Within DFT (r2SCAN), a Nb15Al3Sn2(100) slab (P2/m) is found to have a surface energy of 1.99 J m-2.
Within r2SCAN+rVV10, a Th2GaAs(001) slab (I4_1/amd) is found to have a surface energy of 1.07 J m-2.
Within r2SCAN+rVV10, an InGeTe3(10-12) slab (P-31m) is found to have a surface energy of 0.28 J m-2.
a CuSe4S2Br2(012) slab (P-1) was studied in r2SCAN+rVV10, where its surface energy equals 0.27 J m-2.
a BeSc2SiN4(201) slab (P2_1) was studied in DFT (r2SCAN), where its surface energy equals 1.87 J m-2.
Within DFT (r2SCAN), a lithium metathiogermanate(110) slab (Cmc2_1) is found to have a surface energy of 0.42 J m-2.
Within DFT (r2SCAN), a BiNbReO6(110) slab (P2_1/c) is found to have a surface energy of 0.87 J m-2.
Within DFT (r2SCAN), the (22-1) surface of Ca2Tc3O8 (C2/m) is found to have a surface energy of 1.30 J m-2.
Within DFT (r2SCAN), the (101) surface of Ba3Sr2La10Al6Mo4O35 (Immm) is found to have a surface energy of 1.50 J m-2.
Within DFT (r2SCAN), a Rb6PbMgSc4S12(221) slab (P-1) is found to have a surface energy of 0.29 J m-2.
Within DFT (r2SCAN), a CuZr2N3(0001) slab (R-3m) is found to have a surface energy of 1.33 J m-2.
Within DFT (r2SCAN), a K2BaCu4F16(111) slab (P422) (remark: perhaps lowered by a distortion) is found to have a surface energy of 0.32 J m-2.
Within DFT (r2SCAN), the (010) surface of Co2MnSi (Imm2) is found to have a surface energy of 1.92 J m-2.
a Ta24Os5Au3(321) slab (Im-3) was studied in DFT (r2SCAN), where its surface energy equals 3.07 J m-2.
The (041) surface of As2TeS2 (Cm) was studied in r2SCAN+rVV10, where its surface energy equals 0.31 J m-2.
The (11-28) surface of K2AgHgAsSe (P-3m1) was studied in r2SCAN+rVV10, where its surface energy equals 0.46 J m-2.
Within DFT (r2SCAN), a Li6Nb4Mn5H30(211) slab (I-4) (no spin) is found to have a surface energy of 0.95 J m-2.
a silver(III) fluoride(11-22) slab (P6_122) was studied in DFT (r2SCAN), where its surface energy equals 0.31 J m-2.
Within DFT (r2SCAN), the (111) surface of Li4Ca7LaNi4N8 (P-4) is found to have a surface energy of 1.01 J m-2.
Within r2SCAN+rVV10, a Zn2SnSbAsTe(0001) slab (P3m1) is found to have a surface energy of 0.47 J m-2.
The (10-10) surface of Ta2NbCo9 (P-3m1) was studied in DFT (r2SCAN), where its surface energy equals 2.76 J m-2.
Within DFT (r2SCAN), a PdGeO4(110) slab (Cmmm) is found to have a surface energy of 1.49 J m-2.
a ScNi5(21-31) slab (P6/mmm) was studied in DFT (r2SCAN), where its surface energy equals 2.23 J m-2.
Within DFT (r2SCAN), the (103) surface of Sm2CrCo3Si4 (P-4m2) is found to have a surface energy of 1.62 J m-2.